Formula, Symmetry, Method, Cell volume per atom [Å^3/atom]
IrPtNi2Si4, Pm, PBEsol, 13